r2SCAN run on ZrTiMoPd (F-43m), (110) surface plane, 9.1 Å film finished: vacuum work function = 4.29 eV
PET-OMat-S (machine-learned potential) run on GaAl₆P₆As (R3m), neutral antisite As on the P sublattice (site 6 of 6), 42-atom cell, from the pure elements finished: defect formation enthalpy ΔHf = 0.32 eV
r2SCAN run on Zn2SnSe4 (I-42m), In substituting for Sn, 1 in 5 finished: cell parameter a = 5.656 angstrom, c lattice constant = 11.23 angstrom, average distance from the impurity site to the 4 nearest atoms = 2.595 angstrom, volumetric strain based on volume per atom = -0.689 %
r²SCAN+D3(BJ) run on ZrSnSe₄ (P2/c), 2D sheet, 1 layer finished: CBM depth below vacuum = 5.54 eV
r²SCAN+D3(BJ)-ATM run on Sr₃Cd₂P₄ (C2/m), Si substitutional on P (8-fold site), 1 in 16 (remark: doubtful: the moment doesn't fit the electron count, so bands are partly filled on this k-mesh) finished: total magnetic moment per cell = 0.556 Bohr magnetons, maximum spin magnetic moment on a single atom = 0.107 Bohr magnetons
r2SCAN run on MgAg2TiSe4 (I-4), neutral Ti-on-Mg antisite, 32-atom cell finished: total magnetic moment per cell = 2 Bohr magnetons, maximum spin magnetic moment on a single atom = 1.345 Bohr magnetons
r2SCAN run on CsRu2As2 (I4/mmm) finished: bulk modulus K = 43 GPa
r2SCAN run on Ba2TiNbO6 (P4/mmm), neutral O vacancy (next to 2 Ti), 30-atom cell finished: DOS near EF (about ±0.4 eV) = 0.323 states/eV per atom
PBEsol run on ZrCo₂Zn (P4/mmm), neutral antisite Zr on the Zn sublattice, 32-atom cell, from the pure elements finished: defect formation enthalpy ΔHf = 0.46 eV
PBEsol run on LaGa6Al (P4/mmm), Sn substituting for Ga (next to 2 Al and 3 Ga), 1 in 24 finished: DOS near EF (about ±0.4 eV) = 0.353 states/eV per atom
r2SCAN run on MoCoNi2, (001) film, about 8 Å thick ({0001} on the underlying hexagonal axes) finished: vacuum work function = 5.13 eV
HISS run on Bi2SO6 (C2/c) finished: calculated band gap = 4.71 eV
PBEsol run on Fe₂CoPt₃ (P4/mmm), Ni substitutional on Fe (site 2 of 2), 12.5% Ni finished: DOS near EF (about ±0.4 eV) = 0.958 states/eV per atom, spin polarization near EF = -43.60 %, total magnetic moment per cell = 32.82 Bohr magnetons, maximum spin magnetic moment on a single atom = 3.130 Bohr magnetons
PET-OMat-S (machine-learned potential) run on Al₃PAsSb (P1), neutral Al vacancy (site 2 of 6), 48-atom cell, from the pure elements finished: defect formation enthalpy ΔHf = 2.87 eV
PBEsol run on Sr2Ca3LaTe6 (C2/m), neutral La-on-Sr antisite, 36-atom cell finished: DOS near EF (about ±0.4 eV) = 0.335 states/eV per atom
HISS run on NbCo (Pnma), (001) surface plane, 5.0 Å film (remark: doubtful: it includes the strain energy of another functional's geometry) finished: γ_surf = 2.63 J m-2